Calculated properties

r2SCAN meta-GGA gives a neutral Sc monovacancy (V_Sc) in monoclinic ScH2I (space group P2_1/c) a change in total cell magnetization due to one vacancy of 1 μ_B. r²SCAN+rVV10 predicts that a neutral S vacancy in I-Cu2WS4 (space group I-42m) has a change in total cell magnetization due to one vacancy of 0.00 μ_B.